First-principles data

Task: estimate the r2SCAN result for the (110) surface of zinc-blende GaSb [F-43m] (4.3 Å film).
Answer: CBM depth below vacuum 3.86 eV
Experimentally, it has an electron affinity of 4.06 eV (single crystal, (110) face, photoelectric threshold minus gap).

Task: estimate the PBE result for the In2Te5(100) surface [I4/m] (thickness t = 12.0 Å).
Answer: CBM depth below vacuum 4.35 eV

Q: What does HSE06@PBE give for a (11-20)-oriented slab of InLiS2 (about 8 Å thick, orientation given in the ordered crystal's axes, with tellurium in place of the outermost sulfur)?
A: The CBM depth below vacuum is 3.59 eV.

Q: What does r2SCAN give for the ordered Sn0.25Si0.75(100) surface [Pmma] (H-capped slab of thickness 7.9 Å)?
A: The CBM depth below vacuum is 3.65 eV.

Q: What does WC give for the ZnLiP(110) surface [F-43m] (thickness t = 10.2 Å)?
A: The CBM depth below vacuum is 2.94 eV.

Task: estimate the r2SCAN+rVV10 result for a sheet of Sc2Te3 [R-3m] (3 layers).
Answer: CBM depth below vacuum 4.95 eV

Task: estimate the r2SCAN result for the ordered In0.5Ga0.5As0.5Sb0.5(11-20) surface [R3m] (thickness t = 8.8 Å).
Answer: CBM depth below vacuum 3.90 eV

Task: estimate the LDA result for a two-dimensional structure of ordered SiAs0.5P0.5 (remark: doubtful).
Answer: CBM depth below vacuum 4.01 eV

Task: estimate the PBE result for a neutral Mo vacancy in a sheet of MoS2 (under -2.4% of biaxial strain in its plane, 36-atom cell).
Answer: CBM depth below vacuum 5.35 eV

Q: What does PBE give for a (010)-oriented slab of Si2N2O (around 8 angstroms thick, outermost nitrogen swapped out for antimony)?
A: The CBM depth below vacuum is 2.73 eV.

Q: What does PBEsol give for the ordered CuCl0.5Br0.5(010) surface [Pmc21] (thickness t = 13.2 Å)?
A: The CBM depth below vacuum is 4.19 eV.

Task: estimate the PBE result for the ordered Sc0.25In0.25Al0.5N(11-20) surface [R-3m] (thickness t = 6.2 Å).
Answer: CBM depth below vacuum 4.37 eV

Task: estimate the LAK result for the (001) surface of tetragonal BaO2 [I4/mmm] (6.8 Å film).
Answer: CBM depth below vacuum 1.59 eV

Task: estimate the PBE result for the Ag2BaS2(11-20) surface [P-3m1] (thickness t = 4.4 Å).
Answer: CBM depth below vacuum 2.67 eV

Q: What does r2SCAN+rVV10 give for a two-dimensional structure of ordered In0.75Ga0.25Se0.75S0.25 [Pm] (1L) (remark: doubtful)?
A: The CBM depth below vacuum is 4.24 eV.

Task: estimate the PBE result for the scheelite VLuO4(001) surface (thickness t = 5.5 Å).
Answer: CBM depth below vacuum 4.42 eV

Q: What does LDA give for a sheet of MgZnCl4 [C2/m] (2 layers)?
A: The CBM depth below vacuum is 3.84 eV.

Task: estimate the PBEsol result for the (110) surface of ThSiO4 [I41/amd] (7.6 Å film).
Answer: CBM depth below vacuum 2.90 eV

Q: What does LDA give for the (100) surface of Ag2Se [Cmcm] (4.5 Å film)?
A: The CBM depth below vacuum is 4.05 eV.

Q: What does PBEsol give for a two-dimensional structure of BiSbTe3?
A: The CBM depth below vacuum is 4.36 eV.

Task: estimate the HSE06 result for a sheet of MgCdCl2Br2 [Cm] (2 layers) (remark: doubtful).
Answer: CBM depth below vacuum 3.29 eV

Task: estimate the HSE06@PBE result for a sheet of Sb2Se2Te [R3m] (3 layers) (remark: doubtful).
Answer: CBM depth below vacuum 4.11 eV

Task: estimate the HSE06@PBE result for the ZnCd2S2Se(010) surface [Imm2] (thickness t = 12.1 Å).
Answer: CBM depth below vacuum 3.98 eV

Task: estimate the PBE+D4 result for the AlInCTe(11-20) surface [R3m] (thickness t = 7.1 Å).
Answer: CBM depth below vacuum 4.12 eV